Calculated properties

Compound  Symmetry  Case  Method  Remark  Result
La2AgSi3  P-6m2, #187  -  MVS  -  electronic DOS in a window of about ±0.2 eV centered on the Fermi energy 0.486 states/eV per atom
BaCaPt  P4/nmm, #129  -  r²SCAN  doubtful  electronic DOS in a window of about ±0.2 eV centered on the Fermi energy 0.480 states/eV per atom
(11-20)-oriented AuIn2Sn2Sb surface  R-3m, #166  5.4 Å thick layer  WC  doubtful  electronic DOS in a window of about ±0.2 eV centered on the Fermi energy 0.577 states/eV per atom
(11-20)-oriented SrAs surface  P-6m2, #187  7.2 Å thick layer  GGA-PBEsol  doubtful  electronic DOS in a window of about ±0.2 eV centered on the Fermi energy 0.517 states/eV per atom
Pd2AuCu2  -  (001)-oriented film, t_film ≈ 9 Å, surface ∥ parent {110}_tet, Ni replacing the outermost Pd  HSE06  -  electronic DOS in a window of about ±0.2 eV centered on the Fermi energy 0.305 states/eV per atom; spin polarisation near the Fermi level -6.64 %; maximum atom-resolved spin moment 1.005 μB
(010)-oriented MgCoAs surface  Pnma, #62  9.8 Å thick layer  r²SCAN  -  electronic DOS in a window of about ±0.2 eV centered on the Fermi energy 0.613 states/eV per atom
InSn2  I4/mmm, #139  -  r²SCAN  -  electronic DOS in a window of about ±0.2 eV centered on the Fermi energy 0.499 states/eV per atom
(10-10)-oriented YNb2B6 surface  P6/mmm, #191  14.1 Å thick layer  r²SCAN+SOC  -  electronic DOS in a window of about ±0.2 eV centered on the Fermi energy 0.224 states/eV per atom